{"compound": "α-cristobalite SiO2(101) with a single-silanol density of 4.9 nm⁻²", "system": "band of the C-H stretch of CH bonded to two C and O (one mode per cell) at the reacting site after the step O-HfCl3* + iPrOH → O-HfCl2(OiPr)* + HCl (earlier: HfCl4 binds at O-H and loses Cl as HCl), in-plane cell area of 1.6 nm²", "method": "rev-vdW-DF2", "remark": "such values missed their lab check in r2SCAN+rVV10; the product may have lower forms", "harmonic vibrational wavenumber ν̃ [cm⁻¹]": 2912}
{"compound": "OH-covered monoclinic HfO2(-111) (2.3 terminal OH nm⁻², 2.3 bridging OH nm⁻²)", "system": "band of the twist of CH2 bonded to two C (mixed with the twist of CH2 bonded to C and Si; one mode per cell) at the reacting site after the step O-H* + Si(nPr)Cl3 → O-Si(nPr)Cl2* + HCl, in-plane cell area of 1.3 nm²", "method": "r2SCAN+rVV10", "remark": "such values missed their lab check in r2SCAN+rVV10; the product may have lower forms", "harmonic vibrational wavenumber ν̃ [cm⁻¹]": 1325, "harmonic band position after H → D exchange [cm⁻¹]": 973}
{"compound": "hydroxylated α-Al2O3(1-102), with 4.1 terminal OH and 4.1 bridging OH per nm²", "system": "gain peak (mostly the O-H stretch of weakly hydrogen-bonded OH bonded to Al) in the infrared difference spectrum (after less before, reacting groups only, field normal to the surface, 20 cm-1 line width) of the step O-H* + HfCl4 → O-HfCl3* + HCl, 1.2 nm² cell", "method": "r2SCAN+rVV10", "remark": "such values missed their lab check in r2SCAN+rVV10; the product may have lower forms", "harmonic vibrational wavenumber ν̃ [cm⁻¹]": 3833}
{"compound": "clean Ir(111) surface", "system": "band of the symmetric Ir-N stretch of N bonded to two C and two Ir (mixed with the torsion of CH3 bonded to N; motion of the slab's own bonds; one mode per cell) at the reacting site after the step SiMe3* → SiMe2* + Me* (earlier: SiMe3(NMe2) dissociates at its bond to NMe2), in-plane cell area of 1.0 nm²", "method": "DFT-PBEsol", "remark": "such values missed their lab check in r2SCAN+rVV10; the product may have lower forms", "harmonic vibrational wavenumber ν̃ [cm⁻¹]": 312}
{"compound": "HfSiO4", "space_group": "I41/amd", "system": "N on O's site next to P on Si's site, charge 0, Cs symmetry, local vibrational mode: the 2nd highest of 2, in a phonon gap", "method": "DFT-r2SCAN", "remark": "its lab check passed, but had no case like this; may lie within the host's longitudinal optical band", "ω_harm [cm⁻¹]": 708, "harmonic vibrational frequency with the defect's ¹⁴N replaced by ¹⁵N [cm⁻¹]": 702}
{"compound": "β-Si3N4(0001) surface terminated with 6.0 NH2 and 6.0 NH per nm²", "system": "band of the Si-N stretch of NH2 bonded to Si (3 modes per cell) at the reacting site before the step N-H* + SiPh(OMe)3 → N-SiPh(OMe)2* + MeOH, in-plane cell area of 1.5 nm²", "method": "r2SCAN+rVV10", "remark": "such values missed their lab check in r2SCAN+rVV10", "intensity-weighted harmonic frequency ΣI_iω_i/ΣI_i [cm⁻¹]": 835, "harmonic band position after H → D exchange [cm⁻¹]": 794}
{"compound": "clean Ru(0001) surface", "system": "band of the skeletal bend at N bonded to two C and two Ru (mixed with the rock of CH3 bonded to N; symmetric Ru-N stretch of N bonded to two C and two Ru; the highest in wavenumber of 3 such; one mode per cell) at the reacting site before the step NMe2* → NMe* + CH3* (earlier: NMe2 is adsorbed alone), in-plane cell area of 1.0 nm²", "method": "r2SCAN+rVV10", "remark": "such values missed their lab check in r2SCAN+rVV10", "harmonic vibrational wavenumber ν̃ [cm⁻¹]": 516, "harmonic band position after H → D exchange [cm⁻¹]": 439}
{"compound": "hydroxylated (-111) surface of monoclinic ZrO2 with 4.5 bridging OH groups per nm²", "system": "band of the bend of OH bonded to Hf and Zr (mixed with the Hf-O stretch of OH bonded to Hf and Zr; the lower in wavenumber of 2 such; one mode per cell) at the reacting site after the step O-H* + HfCl4 → O-HfCl3* + HCl, in-plane cell area of 1.3 nm²", "method": "DFT-PBEsol", "remark": "such values missed their lab check in r2SCAN+rVV10; the product may have lower forms", "harmonic vibrational wavenumber ν̃ [cm⁻¹]": 464}
{"compound": "germanium (Ge)", "system": "F-N pair (F_i–N_Ge), at the measured lattice, charge 0, C1 but nearly Cs symmetry, local vibrational mode: the highest of 4, mainly a stretch of Ge-F", "method": "DFT-PBEsol", "remark": "the structure may be metastable in r2SCAN", "vibrational wavenumber in the harmonic approximation using a cell with 64 sites and a single k point [cm⁻¹]": 590}
{"compound": "4H-silicon carbide", "system": "P-N pair (P_Si–N_C), 4H polytype, charge 0, Cs symmetry, local vibrational mode: the highest of 3, mostly of atoms other than the defect's P and N, in a phonon gap", "method": "PBEsol at r2SCAN's lattice", "remark": "its lab check passed, but had no case like this", "ω_harm [cm⁻¹]": 692}
{"compound": "clean W(110) surface", "system": "band of the antisymmetric W-C stretch of C bonded to O and three W (one mode per cell) at the reacting site after the step Ru(dmbd)(CO)3 → Ru(dmbd)(CO)2* + CO* (dmbd = 2,3-dimethylbutadiene), in-plane cell area of 1.1 nm²", "method": "r2SCAN+rVV10", "remark": "such values missed their lab check in r2SCAN+rVV10; the product may have lower forms", "harmonic vibrational wavenumber ν̃ [cm⁻¹]": 430, "harmonic band position after H → D exchange [cm⁻¹]": 432}
{"compound": "gallium nitride (GaN)", "system": "Si-Cd pair (Si_Ga–Cd_Ga), charge 0, C1 symmetry, local vibrational mode: the 5th highest of 10 found about its light atoms, mostly of atoms other than the defect's Si, in a phonon gap", "method": "DFT-r2SCAN", "remark": "its lab check passed, but had no case like this; the defect has a further local mode, which wasn't calculated", "ω_harm [cm⁻¹]": 523}